r²SCAN run on rhombohedral scandium(III) sulfate [R-3c] (remark: has imaginary modes; without LO-TO splitting) finished: highest zone-center phonon frequency = 1283 cm⁻¹